We ran a calculation of effective masses (r2SCAN on HSE06's structure, without spin-orbit coupling) on chalcopyrite ZnSiAs2 [I-42d] and found that its mh* along the lightest direction is 0.27 m₀, its effective hole mass mh* along the direction of largest mass is 0.41 m₀, its VB1–VB2 splitting at the VBM is 0.15 eV, its smallest splitting between the lowest and next conduction bands near the conduction band minimum is 0.16 eV, its minimum VB1–VB2 splitting over states near the VBM is 0.08 eV and its average effective mass of the heavier carrier (r2SCAN) is 0.36 m₀.
We ran r2SCAN+D4 on BiI2Br [Immm] and found that its mh* along the lightest direction is 0.88 m₀, its effective hole mass mh* along the direction of largest mass is 1.77 m₀, its VB1–VB2 splitting at the VBM is 0.77 eV and its avg. intralayer hole eff. mass is 1.08 m₀.
We ran a calculation of effective masses (r2SCAN on HSE06's structure, without spin-orbit coupling) on BaHfN2 (barium hafnium nitride) [P4/nmm] and found that its mh* along the lightest direction is 0.58 m₀, its effective hole mass mh* along the direction of largest mass is 3.07 m₀, its VB1–VB2 splitting at the VBM is 0.00 eV, its smallest splitting between the lowest and next conduction bands near the conduction band minimum is 0.02 eV and its minimum VB1–VB2 splitting over states near the VBM is 0.00 eV.
We ran a calculation of effective masses (r2SCAN on HSE06's structure, without spin-orbit coupling) on ZnSiSbAs [Cc] and found that its mh* along the lightest direction is 0.16 m₀, its effective hole mass mh* along the direction of largest mass is 0.45 m₀, its VB1–VB2 splitting at the VBM is 0.18 eV, its smallest splitting between the lowest and next conduction bands near the conduction band minimum is 0.00 eV, its minimum VB1–VB2 splitting over states near the VBM is 0.11 eV and its absolute CBM offset between spin channels is 0.00 eV.
When AgAuBr2 [Pccm] is calculated with a calculation of effective masses (r2SCAN on HSE06+D3's structure, without spin-orbit coupling), the mh* along the lightest direction is 0.24 m₀, the effective hole mass mh* along the direction of largest mass is 1.04 m₀, the valence-band DOS effective mass is 0.61 m₀, the VB1–VB2 splitting at the VBM is 0.80 eV and the minimum VB1–VB2 splitting over states near the VBM is 0.72 eV.
We ran a calculation of effective masses (r2SCAN on HSE06's structure, without spin-orbit coupling) on NaZn2ScO4 (sodium zinc scandium oxide) [P-3m1] and found that its mh* along the lightest direction is 1.27 m₀, its effective hole mass mh* along the direction of largest mass is 11.45 m₀, its VB1–VB2 splitting at the VBM is 0.00 eV, its smallest splitting between the lowest and next conduction bands near the conduction band minimum is 1.23 eV and its minimum VB1–VB2 splitting over states near the VBM is 0.00 eV.
We ran a calculation of effective masses (r2SCAN on HSE06's structure, without spin-orbit coupling) on MgSb2O6 [P312] and found that its mh* along the lightest direction is 1.10 m₀, its effective hole mass mh* along the direction of largest mass is 14.79 m₀, its VB1–VB2 splitting at the VBM is 0.65 eV, its smallest splitting between the lowest and next conduction bands near the conduction band minimum is 5.00 eV and its minimum VB1–VB2 splitting over states near the VBM is 0.00 eV.
We ran a calculation of effective masses (r2SCAN on HSE06's structure, without spin-orbit coupling) on NaBa3SbO6 [R-3c] and found that its mh* along the lightest direction is 2.53 m₀, its effective hole mass mh* along the direction of largest mass is 3.91 m₀, its VB1–VB2 splitting at the VBM is 0.13 eV, its smallest splitting between the lowest and next conduction bands near the conduction band minimum is 0.64 eV, its minimum VB1–VB2 splitting over states near the VBM is 0.00 eV and its absolute CBM offset between spin channels is 0.00 eV.
We ran a calculation of effective masses (r2SCAN on HSE06's structure, without spin-orbit coupling) on inverse spinel Mg2SnO4 [Imma] and found that its mh* along the lightest direction is 1.12 m₀, its VB1–VB2 splitting at the VBM is 0.04 eV, its smallest splitting between the lowest and next conduction bands near the conduction band minimum is 2.42 eV and its minimum VB1–VB2 splitting over states near the VBM is 0.00 eV.